compound  system  theory  remark  shortest S_ads–Zn_surf bond distance [angstrom]
EtSH adsorbed on bare wurtzite ZnO(10-10)  coverage 0.75 per nm², intact  r2SCAN+rVV10  at best metastable, as a reacted form is lower in r2SCAN+rVV10  2.40